Calculated properties

Compound & Symmetry & Method & B$_{0}$ [GPa] \\
\hline
Li4Ni3Sn(PO4)4 & Pm & r2SCAN+U & 84 \\